{"compound": "Al3Hf2", "space_group": "No. 43", "system": "r2SCAN-relaxed structure, c < a < b", "method": "r2SCAN+SOC + Boltzmann transport with a constant mean free path", "remark": "not checked against measurements", "transverse orbital magnetoresistance Δρ/ρ (averaged over three axes, with field times mean free path at 100 T nm) [%]": 1.5, "transverse orbital magnetoresistance Δρ/ρ (averaged over three axes, with field times mean free path at 1000 T nm) [%]": 43, "longitudinal orbital magnetoresistance Δρ/ρ (averaged over three axes, with field times mean free path at 100 T nm) [%]": 0.53, "longitudinal orbital magnetoresistance Δρ/ρ (averaged over three axes, with field times mean free path at 1000 T nm) [%]": 16}